Task: estimate the DFT-r2SCAN result for a (0 0 1) slab of orthorhombic plutonium silicide PuSi (space group Pnma) (11.2 Å film) (remark: doubtful: it includes the strain energy of another functional's geometry).
Answer: surface energy 1.4 J/m²

Q: What does DFT-PBEsol give for a (1 0 0) slab of orthorhombic GaAlBAs₃ (space group Imm2) (5.6 Å film)?
A: The surface energy is 0.8 J/m².

Q: What does MACE-MPA-0 (machine-learned potential) give for the (100) surface of Pb3Sn2SeTe4 (space group Imm2) (4.5 Å film)?
A: The surface energy is 0.1 J/m².

Task: estimate the DFT (LDA) result for the (001) surface of SrHN (space group Cmcm) (13.6 Å film) (remark: doubtful: it includes the strain energy of another functional's geometry).
Answer: surface energy 0.4 J/m²

Q: What does DFT-r2SCAN give for the (0001) surface of VAu3 (space group P63/mmc) (9.2 Å film) (remark: not the ground state)?
A: The surface energy is 1.0 J/m².

Task: estimate the DFT-HSE06 result for a (1 0 1) slab of tetragonal Ti-Mo-Co compound Ti₃MoCo₂ (space group P4/mmm) (5.7 Å film) (remark: doubtful: it includes the strain energy of another functional's geometry).
Answer: surface energy 2.8 J/m²

Task: estimate the DFT-HSE06 result for the (100) surface of BaPdSiGe2 (space group I4mm) (6.8 Å film) (remark: doubtful: it includes the strain energy of another functional's geometry).
Answer: surface energy 0.8 J/m²

Q: What does PBEsol+SOC give for a (1 0 0) slab of tetragonal Fe-Co-Pt compound FeCoPt₂ (space group I4/mmm) (3.8 Å film)?
A: The surface energy is 2.5 J/m².

Task: estimate the PET-OMAD-S (machine-learned potential) result for a (1 1 0) slab of tetragonal strontium gold arsenide SrAuAs (space group I4₁md) (4.6 Å film).
Answer: surface energy 0.7 J/m²

Task: estimate the DFT-HSE06 result for the (100) surface of AgSbS2 (space group Pnma) (12.3 Å film).
Answer: surface energy 0.3 J/m²

Task: estimate the PET-OMat-S (machine-learned potential) result for a (101̄0) slab of hexagonal Pt-Al compound Pt₅Al (space group P6̄2m) (16.6 Å film).
Answer: surface energy 1.7 J/m²

Q: What does DFT-PBEsol give for the (100) surface of SrPtAl2Si (space group I4mm) (12.6 Å film)?
A: The surface energy is 1.2 J/m².